{"compound": "ZrPtZn₂", "space_group": "Cmcm", "method": "DFT (r2SCAN)", "states at the Fermi level [per eV per atom]": 0.61}
{"compound": "Ti₅C₄N", "space_group": "R-3m", "method": "DFT (r2SCAN)", "elastic constant (C11) [GPa]": 544, "elastic constant (C12) [GPa]": 130, "elastic constant (C13) [GPa]": 134, "elastic constant (C33) [GPa]": 541, "elastic constant (C44) [GPa]": 205, "elastic constant (C14) [GPa]": -1.3}
{"compound": "Ca₂PdPt", "space_group": "P4/mmm", "method": "DFT (r2SCAN)", "shear modulus [GPa]": 26.5, "Young's modulus [GPa]": 70.7, "Poisson ratio": 0.33, "density [g/cm³]": 7.52, "hydrostatic bulk modulus [GPa]": 70.8, "universal anisotropy index": 0.41}
{"compound": "NaYPaS₄", "space_group": "Imma", "method": "r2SCAN+rVV10", "energy above hull [meV/atom]": 80, "cohesive energy [eV/atom]": 5.50, "density [g/cm³]": 4.11, "formation energy with spin-orbit coupling [eV/atom]": -1.981}